DFT results

- non-crystalline In–Ga–Zn oxide with [In]:[Ga]:[Zn] = 3:2:1, In atom (bonded to 5 O; 3.36 Å from the defect) at interstitial H (charge -1; as a hydroxyl; nearest metals In at 2.6 Å, In at 2.6 Å, Ga at 2.7 Å, In at 2.7 Å and Ga at 3.0 Å): HSE06 on r²SCAN geometries (remark: such values missed their lab check, which had only other elements; a learned potential made the glass; it may ionize in a larger cell; metals trap two of the electrons, and in HSE06 such forms are almost never as stable as charge +1) quadrupole coupling C_Q of ¹¹⁵In 336 MHz
- amorphous In-Ga oxide (In:Ga = 3:1), In atom (bonded to 6 O at 2.02 to 2.60 Å), defect-free, quenched sample 7: HSE06 on r²SCAN geometries (remark: such values missed their lab check, which had only other elements; a learned potential made the glass) quadrupole coupling C_Q of ¹¹⁵In 365 MHz
- a-In-Zn-O (cation ratio In:Zn = 2:1), In atom (bonded to 5 O at 2.04 to 2.30 Å), melt-quench model no. 3, without defects: r2SCAN (remark: such values missed their lab check, which had only other elements; a learned potential made the glass) quadrupole coupling C_Q of ¹¹⁵In -187 MHz, field-gradient asymmetry η 0.72
- amorphous In-Ga oxide (In:Ga = 2:1), In atom (bonded to 6 O at 2.09 to 2.25 Å), defect-free, quenched sample 6: r2SCAN (remark: such values missed their lab check, which had only other elements; a learned potential made the glass) quadrupole coupling C_Q of ¹¹⁵In -208 MHz, field-gradient asymmetry η 0.63
- non-crystalline In–Ga–Zn oxide with [In]:[Ga]:[Zn] = 3:1:1, In atom (neighbours O at 2.10, 2.14, 2.17, 2.19, 2.35 and 2.43 Å; nearest metal Ga at 2.87 Å; 2.62 Å from the defect) at interstitial H (charge +1; as a hydroxyl; nearest metals Zn at 2.3 Å, In at 2.6 Å, In at 2.6 Å, In at 2.6 Å and In at 3.0 Å): LAK on r²SCAN geometries (remark: such values missed their lab check, which had only other elements; a learned potential made the glass; the structure isn't a minimum in HSE06; includes a lasting rearrangement of the glass) quadrupole coupling C_Q of ¹¹⁵In -233 MHz, field-gradient asymmetry η 0.69
- a-In-Zn-O (cation ratio In:Zn = 5:1), In atom (neighbours O at 2.14, 2.19, 2.23, 2.27 and 2.50 Å; H at 1.79 Å; nearest metal In at 3.30 Å; 1.79 Å from the defect) at interstitial H (charge -1; as H on metal; nearest metals In at 1.8 Å, In at 2.2 Å, In at 2.8 Å, In at 3.0 Å and In at 3.3 Å): r2SCAN (remark: such values missed their lab check, which had only other elements; a learned potential made the glass; the structure isn't a minimum in HSE06; usually not the lowest form at this charge) quadrupole coupling C_Q of ¹¹⁵In -342 MHz, field-gradient asymmetry η 0.07
- non-crystalline In–Ga–Zn oxide with [In]:[Ga]:[Zn] = 10:1:1, In atom (bonded to 6 O; 3.60 Å from the defect) at an O vacancy (charge +2; the missing O was bonded to 4 In; nearest metals In at 2.3 Å, In at 2.5 Å, In at 2.5 Å, In at 3.1 Å and In at 3.6 Å): LAK on r²SCAN geometries (remark: such values missed their lab check, which had only other elements; a learned potential made the glass) quadrupole coupling C_Q of ¹¹⁵In -189 MHz
- amorphous In-Ga-Zn oxide (In:Ga:Zn = 4:1:1), In atom (bonded to 5 O at 2.07 to 2.25 Å), defect-free, quenched sample 6: r2SCAN (remark: such values missed their lab check, which had only other elements; a learned potential made the glass) quadrupole coupling C_Q of ¹¹⁵In 332 MHz, field-gradient asymmetry η 0.21